Computed values

Formula  Space group  System  Functional  Result
BaSr2Ca3  P4/mmm  +2% biaxial strain in the (100) plane, other dimensions held  DFT-r2SCAN  mean distance to the nearest neighbour 4.079 Å; shortest distance from Sr to its first shell of neighbours 4.050 Å; longest distance from Sr to its first shell of neighbours 4.852 Å
Ga2AlN2P  P3m1  at 20 GPa  r2SCAN+rVV10  calculated band gap 0.00 eV